Calculated properties

DFT (r2SCAN) predicts that Ba8RhAu3 (C222) has a plasma frequency of 1.59 eV, a rms Fermi velocity of 2.90 ×10⁵ m/s, a resistivity times mean free path of 62.2 ×10⁻¹⁶ Ω m², a lowest plasma frequency of 1.45 eV, a highest plasma frequency of 1.72 eV and a resistivity times mean free path along best axis of 56.2 ×10⁻¹⁶ Ω m².
hybrid DFT (HSE06) predicts that C10H19N2O5P (P-1) has a calculated least direct gap of 6.82 eV and a calculated band gap with spin-orbit coupling of 6.79 eV.
DFT (r2SCAN) gives B2C3La2 (C2/m, monoclinic) a field gradient Vzz (La) of 7.29 ×10²¹ V/m², a field gradient's asymmetry (La) of 0.23, a quadrupole coupling size (La) of 36.3 MHz, a highest NQR line (La) of 7.74 MHz, a field gradient Vzz (B) of -3.12 ×10²¹ V/m² and a field gradient's asymmetry (B) of 0.07.
r2SCAN+rVV10 gives C8H8S4 (P21/c, monoclinic) an energy above hull of 143 meV/atom, a cohesive energy of 4.62 eV/atom and a density of 1.64 g/cm³.